Q: What does r²SCAN+rVV10 give for the reaction O-H* + MgCp2 → O-Mg(C5H5)* + CpH (first ligand exchange) on hydroxylated β-Ga2O3(010), with 5.8 terminal OH and 5.8 bridging OH per nm² (1.37 nm² cell)?
A: The length of the new Mg-O bond in the product is 2.17 Å.